Computed values

Within r2SCAN+rVV10//rev-vdW-DF2, the surface reaction SiCl$_{3}$(a) → SiCl$_{2}$(a) + Cl(a) on the Si termination of HfSi(210) (unit cell axes b < c < a) (remark: the same calculation in rev-vdW-DF2 missed its lab check) is found to have an activation barrier relative to the adsorbed reactant of 0.12 eV. F-43m AlAs with [Si_Al] = 1.4×10²¹ cm⁻³ (6.25% of Al sites) (non-SOC calculation, ordered array of neutral impurities, host at its undoped r2SCAN lattice constants) was studied in LAK on r2SCAN geometries (remark: the same calculation in HSE06 missed its lab check), where its optical effective mass of the conduction electrons equals 0.535 m_e and its bare plasma energy equals 1.88 eV. the reaction tmm* → CH2C(CH)CH2* + H* on Al-terminated NiAl(100) (tmm: trimethylenemethane) was studied in RPBE//rev-vdW-DF2, where its activation barrier relative to the adsorbed reactant equals 1.65 eV. A surface O atom (bonded to 2 Sn, and to Al of the adsorbate; 0.7 Å below the adsorbate-free surface's top heavy atom) beside the adsorbed product of the step O-H* + AlMe3 → O-AlMe2* + CH4 on hydroxylated rutile SnO$_{2}$(110) slab, 4.7 terminal OH and 4.7 μ-OH per nm² (0.78 nm⁻² coverage) was studied in r2SCAN on r2SCAN+rVV10 geometries (remark: the product may have lower forms), where its Bader effective charge of oxygen in the ground state equals -1.40 e and its q$_{Bader}$(O) with the core hole (hole charge included) equals -0.85 e. The point defect Pd$_{Ba}$ in tetragonal BTO was studied in r2SCAN meta-GGA (remark: the perfect host is probably unstable at 0 K; the spin is unsure), where its number of unpaired electrons in the +2 charge state equals 0.0, its number of unpaired electrons in the +1 charge state equals 1, its number of unpaired electrons in the 0 charge state equals 0.0, its number of unpaired electrons in the -1 charge state equals 1, its number of unpaired electrons in the -2 charge state equals 0.0 and its on-site magnetic moment of Pd in the +1 charge state, integrated over the PAW sphere equals 0.54 μB. Interstitial O next to a vacancy of Zr in Al3Zr in Pm-3m was studied in r2SCAN meta-GGA, where its point-defect relaxation volume from a 216-site supercell calculation equals 2.1 Å^3, its shortest defect–Al distance equals 1.78 Å, its O–vacancy-centre distance equals 1.91 Å and its Bader charge of the O defect atom equals -1.85 e. Al(CH3)2 adsorbed on Al/Co-terminated CoAl(110) precovered with 6.6 Cl per nm² (0.91 nm² cell) was studied in r2SCAN+rVV10//rev-vdW-DF2 (remark: the same calculation in rev-vdW-DF2 missed its lab check on clean surfaces; the slab's lower magnetic state isn't used), where its energy of formation from Al(s), CH$_{4}$(g) and H$_{2}$(g) equals 0.01 eV. Within r2SCAN meta-GGA, interstitial oxygen near the interface between amorphous HfO$_{2}$ and the underlying amorphous InGaZn$_{4}$O$_{7}$ (4.0 Å from interface 2 in a-InGaZn$_{4}$O$_{7}$, bonded to 1 O for q = +2 and to 4 Zn for q = -2, E$_{F}$ at the VBM of a-InGaZn$_{4}$O$_{7}$, relative to O$_{2}$ molecules) (remark: one site in one model; not converged with the cell's size; not checked against measurements) is found to have a ΔH$_{f}$ (q = +2) of 0.17 eV and a ΔH$_{f}$ (q = +1) of 0.54 eV.